Calculated properties

We ran LDA+U on SrCd₃O₄ (space group #221) (on the lattice of SrEu3O4) (remark: doubtful) and found that its D(E) averaged from about 0.2 eV below to about 0.2 eV above EF is 0.052 states/eV per atom.
We ran DFT-r2SCAN on D023 HfAl3 (space group I4/mmm) and found that its D(E) averaged from about 0.2 eV below to about 0.2 eV above EF is 0.265 states/eV per atom.
When Hg₃SeTe₂ (space group #164) is calculated with DFT-PBE (remark: doubtful), the D(E) averaged from about 0.2 eV below to about 0.2 eV above EF is 0.515 states/eV per atom.
We ran DFT-PBE on Sr₂RuSnO₆ (space group #87) (-1% biaxial strain in the (100) plane) (remark: not the ground state) and found that its D(E) averaged from about 0.2 eV below to about 0.2 eV above EF is 0.400 states/eV per atom, its near-EF spin polarization is -99.82 %, its highest spin magnetic moment among all atomic sites is 1.410 μB, its elastic strain energy is 2.220 meV/atom and its average in-plane normal stress (+ tensile, − compressive) is -2.665 GPa.
We ran PBE+D3 on AgIn (space group #166) (remark: doubtful) and found that its D(E) averaged from about 0.2 eV below to about 0.2 eV above EF is 0.348 states/eV per atom.
We ran DFT-PBEsol on IrAgCuIn (space group #47) (-0.75% biaxial strain in the (001) plane) and found that its D(E) averaged from about 0.2 eV below to about 0.2 eV above EF is 0.259 states/eV per atom, its mean Fermi speed is 6.981 10⁵ m/s and its elastic strain energy is 1.692 meV/atom.
When V₂CSi (space group #166) (+2.25% biaxial strain in the (0001) plane) is calculated with DFT (LDA) (remark: doubtful: the average over energy may be far from the value at the Fermi level itself, and can even change the other way), the D(E) averaged from about 0.2 eV below to about 0.2 eV above EF is 1.026 states/eV per atom.
When rock-salt ZrAs is calculated with DFT-PBE, the D(E) averaged from about 0.2 eV below to about 0.2 eV above EF is 0.529 states/eV per atom, the mean Fermi speed is 6.994 10⁵ m/s, the Hill shear modulus is 61.25 GPa, the isotropic Young's modulus in the Voigt–Reuss–Hill (VRH) scheme is 156.8 GPa, the c11 is 295.2 GPa and the c12 is 30.71 GPa.